First-principles data

When the aluminum-yttrium pair (AlHf–YHf) in orthorhombic hafnium dioxide (space group Pca2_1, #29) (charge -1, spin 1/2, about C1 symmetry, nucleus: Hf with 7 O at 2.02 to 2.29 Å, 2.29 Å from the atom with the most spin) is calculated with DD-PBE0 on HSE06 geometries (remark: this charge is never the stable one; the electron may be partly the host's own), the net spin on the atom (in its Voronoi cell) is -0.007 electrons.
We ran r2SCAN on HSE06 geometries on the carbon-carbon pair (CSi–CSi) in 3C-silicon carbide (space group F-43m, #216) (3C polytype, charge +1, spin 1/2, about Cs symmetry, nucleus: C with 1 C at 1.57 Å and 2 Si at 1.90 Å, with the most spin) and found that its net spin on the atom (in its Voronoi cell) is 0.673 electrons.